Simulation summary

At the DFT-PBE level, Be3La2P4 (space group #187) shows an average volume per atom of 22.2 Å3/atom.
According to PBE+D3(BJ), Ta2SiS2 (space group #166) (-0.5% (0001) biaxial strain) has an average volume per atom of 18.1 Å3/atom.